First-principles data

LDA gives Y substituting for Sc (YSc) in intermetallic ScCuZnAl [F4̄3m, cubic] (1 out of 8) (remark: doubtful: it includes the strain energy of another functional's geometry) a ΔE_sub of 0.3 eV. HISS gives a (110)-oriented surface of fluorite neptunium dioxide (t_film = 9.4 Å) a maximum local spin moment of 2.668 μB. PBEsol+D3(BJ) gives BrCl [Cmcm] a hole effective mass mh* harmonically averaged over directions of 1.584 m_0. BEEF-vdW gives a neutral vacancy on the Sb sublattice (VSb) in In₃AlAs₃Sb [Pmm2, orthorhombic] (32-atom simulation cell) a computed largest eigenvalue gap in the neighborhood of the Fermi level of 0.649 eV and a computed energy gap between occupied and unoccupied states of 0.000 eV. r2SCAN predicts that Bi substituting for Mg (BiMg) in magnesium scandium manganese sulfide Mg₂Sc₃MnS₈ [R3̄m, rhombohedral] (1 out of 4) has a lattice parameter along the a axis of 7.617 Å, a unit cell dimension c of 18.29 Å, an avg. dopant–NN distance (4 neighbors) of 2.626 Å and a relative change in volume per atom of 3.640 %. PET-MAD-S 1.6 (machine-learned potential) gives a (110)-oriented surface of francium nickel telluride Fr₂Ni₃Te₄ [Fmmm, orthorhombic] (t_film = 5.7 Å) a specific surface energy of 0.5 J/m². EAM (force field) gives a (110)-oriented surface of intermetallic Fe₂PtAu [P4/mmm, tetragonal] (t_film = 7.6 Å) a specific surface energy of 2.0 J/m². HSE06 predicts that Ti substituting for Nb (TiNb) (next to 8 Nb) in intermetallic Nb₃Ru [Fm3̄m, cubic] (1 out of 24) has a D(E) averaged from about 0.4 eV below to about 0.4 eV above EF of 0.548 states/eV per atom. HSE06 gives YHOS [P21/m] a V/N of 15 A^3/atom. PBEsol predicts that intermetallic TiCo₈ [I4/mmm, tetragonal] has a density of 8.924 g/cm3, a nearest-neighbor distance averaged over all atoms of 2.398 Å, a lattice parameter along the a axis of 7.437 Å, a unit cell dimension c of 3.494 Å and an average distance d_avg from Co to the 12 nearest atoms of 2.471 Å. HSE06 predicts that Bi substituting for Se (BiSe) in La₂OSeF₂ [R3̄m, rhombohedral] (with 16.7% bismuth) has a computed largest eigenvalue gap in the neighborhood of the Fermi level of 1.509 eV, a computed energy gap between occupied and unoccupied states of 0.000 eV, a total spin moment ms of the cell of 1 μB and a maximum local spin moment of 0.351 μB. PET-OMat-S (machine-learned potential) gives a neutral vacancy on the Cd sublattice (VCd) in spinel cadmium indium selenide (pure-element reservoirs, 28-atom supercell) a defect formation enthalpy ΔHf of 2.7 eV. DD-r2SCANH predicts that kesterite-type CZTS has a computed largest eigenvalue gap in the neighborhood of the Fermi level of 1.194 eV and a computed energy gap between occupied and unoccupied states of 1.194 eV. HSE06 predicts that GaAl2AsSb2 [I-4m2] has an E_f of -0.4 eV per atom. PBEsol+DMFT predicts that Fe substituting for Si (FeSi) (site 5 of 5) in triclinic CaSi₂O₅ (1 out of 8) has a max. long-lived d moment (PM state) of 3.786 μB and a maximum equal-time d-shell moment of 3.911 μB. r2SCAN+D3(BJ)-ATM predicts that a neutral vacancy on the O sublattice (VO) (4-fold site) in barium titanium oxide BaTi₄O₆ [P4/mmm, tetragonal] (pure-element reservoirs, 33-atom supercell) has a defect formation enthalpy ΔHf of 7.1 eV. PBEsol gives As substituting for Ge in Cu2Sb-type MnAlGe [P4/nmm] (1 in 8) a lattice parameter along the a axis of 3.862 Å, a unit cell dimension c of 5.774 Å, an avg. dopant–NN distance (9 neighbors) of 2.609 Å and a relative change in volume per atom of -0.173 %. PBEsol predicts that neutral Bi on the Sn site (BiSn) (site 1 of 2) in lithium tin bismuth selenide LiSn₂BiSe₄ [P2/m, monoclinic] (pure-element reservoirs, 32-atom supercell) has a defect formation enthalpy ΔHf of 0.5 eV. EAM (force field) gives intermetallic Pt₂Pd₇ [P3̄1m, trigonal] a C44 of 50.99 GPa, a νH of 0.373, a longitudinal sound velocity vl (polycrystalline) of 4.534 km/s, a polycrystalline transverse sound velocity of 2.040 km/s and a Debye temperature from elastic constants of 280.0 K. vdW-DF2 predicts that a neutral vacancy on the Ni sublattice (VNi) in intermetallic Ca₂Ni₂Zn [Immm, orthorhombic] (pure-element reservoirs, 40-atom supercell) (remark: doubtful: it includes the strain energy of another functional's geometry) has a defect formation enthalpy ΔHf of 1.1 eV. PET-OMat-S (machine-learned potential) gives intermetallic TaV₃Pd₄ [I4mm, tetragonal] a V/N of 15 A^3/atom. r2SCAN gives a (101̄0)-oriented surface of intermetallic Au₅Al [P6̄2m, hexagonal] (t_film = 4.3 Å) (remark: doubtful: it includes the strain energy of another functional's geometry) a specific surface energy of 1.0 J/m². HSE06 gives the (001) surface of Hf5Bi4 [I4/m] (5.7 Å film) (remark: doubtful: it includes the strain energy of another functional's geometry) a specific surface energy of 1.1 J/m². PBEsol gives a (101̄0)-oriented surface of barium tantalum selenide BaTaSe₃ [P6₃/mmc, hexagonal] (t_film = 18.4 Å) a work function of 3.3 eV.